{"formula": "ThPt5Si", "sg": "P4/mmm, no. 123", "xc": "r2SCAN", "shear modulus of elasticity [GPa]": 47, "Young's modulus [GPa]": 131}
{"formula": "Fe5Sn7", "sg": "I4mm", "xc": "r2SCAN", "shear modulus of elasticity [GPa]": 40, "Young's modulus [GPa]": 99}
{"formula": "TiW2", "sg": "Fd-3m, no. 227", "xc": "r2SCAN", "shear modulus of elasticity [GPa]": 97, "Young's modulus [GPa]": 255}
{"formula": "Sc2CoAs", "sg": "Pmmn, no. 59", "xc": "r2SCAN", "shear modulus of elasticity [GPa]": 43, "Young's modulus [GPa]": 111}
{"formula": "Mn3ZnB4", "sg": "Pmmm", "xc": "PBEsol", "shear modulus of elasticity [GPa]": 150, "Young's modulus [GPa]": 365}
{"formula": "GdNi4Si", "sg": "Cmmm, no. 65", "xc": "PBEsol", "shear modulus of elasticity [GPa]": 75, "Young's modulus [GPa]": 197}
{"formula": "Ta2WS6", "sg": "P63/mcm", "xc": "r2SCAN", "shear modulus of elasticity [GPa]": 27, "Young's modulus [GPa]": 68}
{"formula": "Ni5SiO7", "sg": "R3m, no. 160", "xc": "r2SCAN+U", "shear modulus of elasticity [GPa]": 104, "Young's modulus [GPa]": 265}
{"formula": "PSeBr", "sg": "P2_1/c, no. 14", "xc": "r2SCAN+rVV10", "shear modulus of elasticity [GPa]": 7, "Young's modulus [GPa]": 18}
{"formula": "Mg3Hg2Be5F20", "sg": "Fddd, no. 70", "xc": "r2SCAN", "shear modulus of elasticity [GPa]": 36, "Young's modulus [GPa]": 96}
{"formula": "Ni2GeAs", "sg": "P-6m2, no. 187", "xc": "LDA", "shear modulus of elasticity [GPa]": 62, "Young's modulus [GPa]": 165}
{"formula": "NaLi2Mg6Ga3Te12", "sg": "I-42m, no. 121", "xc": "r2SCAN+rVV10", "shear modulus of elasticity [GPa]": 12, "Young's modulus [GPa]": 32}
{"formula": "LaSi2", "sg": "P4_2/mmc, no. 131", "xc": "r2SCAN", "shear modulus of elasticity [GPa]": 37, "Young's modulus [GPa]": 96}
{"formula": "MgZnWO5", "sg": "C2/c, no. 15", "xc": "r2SCAN", "shear modulus of elasticity [GPa]": 22, "Young's modulus [GPa]": 59}
{"formula": "Be3PON3", "sg": "Cmc2_1, no. 36", "xc": "r2SCAN+rVV10", "shear modulus of elasticity [GPa]": 187, "Young's modulus [GPa]": 443}
{"formula": "Mn3FeZnAl3", "sg": "P4mm, no. 99", "xc": "r2SCAN", "shear modulus of elasticity [GPa]": 78, "Young's modulus [GPa]": 188}
{"formula": "Hf4TlGaPbN2", "sg": "P3m1, no. 156", "xc": "r2SCAN", "shear modulus of elasticity [GPa]": 72, "Young's modulus [GPa]": 183}
{"formula": "Sr12Al14O33", "sg": "P1", "xc": "r2SCAN", "shear modulus of elasticity [GPa]": 49, "Young's modulus [GPa]": 125}
{"formula": "RbBa3TaO6", "sg": "R-3c, no. 167", "xc": "r2SCAN", "shear modulus of elasticity [GPa]": 35, "Young's modulus [GPa]": 90}
{"formula": "AgBeGaTe3", "sg": "Cm, no. 8", "xc": "r2SCAN+rVV10", "shear modulus of elasticity [GPa]": 23, "Young's modulus [GPa]": 61}
{"formula": "Nd4Ti26N39", "sg": "C2/m, no. 12", "xc": "r2SCAN", "shear modulus of elasticity [GPa]": 91, "Young's modulus [GPa]": 233}
{"formula": "PrZnAsO", "sg": "P4/nmm, no. 129", "xc": "r2SCAN", "shear modulus of elasticity [GPa]": 40, "Young's modulus [GPa]": 103}
{"formula": "Nb4Mo10P7S14", "sg": "P6_3, no. 173", "xc": "r2SCAN+rVV10", "shear modulus of elasticity [GPa]": 41, "Young's modulus [GPa]": 104}
{"formula": "SrY3Si4", "sg": "P-1", "xc": "r2SCAN+rVV10", "shear modulus of elasticity [GPa]": 58, "Young's modulus [GPa]": 140}
{"formula": "Sc2RuAl", "sg": "Fm-3m, no. 225", "xc": "r2SCAN", "shear modulus of elasticity [GPa]": 46, "Young's modulus [GPa]": 121}
{"formula": "Ta4Nb2Al7", "sg": "R-3m, no. 166", "xc": "r2SCAN", "shear modulus of elasticity [GPa]": 102, "Young's modulus [GPa]": 255}
{"formula": "Nb2MoO8", "sg": "P1, no. 1", "xc": "r2SCAN", "shear modulus of elasticity [GPa]": 56, "Young's modulus [GPa]": 147}
{"formula": "TiNi5Pt5ZnAl8", "sg": "I-4", "xc": "r2SCAN", "shear modulus of elasticity [GPa]": 47, "Young's modulus [GPa]": 130}
{"formula": "Na2HgCl4", "sg": "Fd-3m", "xc": "r2SCAN+rVV10", "shear modulus of elasticity [GPa]": 5, "Young's modulus [GPa]": 15}
{"formula": "Lu3Y2Ge3", "sg": "P6_3/mcm, no. 193", "xc": "r2SCAN", "shear modulus of elasticity [GPa]": 57, "Young's modulus [GPa]": 138}
{"formula": "Na3Li(C2O4)2", "sg": "P1, no. 1", "xc": "r2SCAN+rVV10", "shear modulus of elasticity [GPa]": 21, "Young's modulus [GPa]": 52}
{"formula": "BaNb2O6", "sg": "Pbam, no. 55", "xc": "r2SCAN", "shear modulus of elasticity [GPa]": 62, "Young's modulus [GPa]": 160}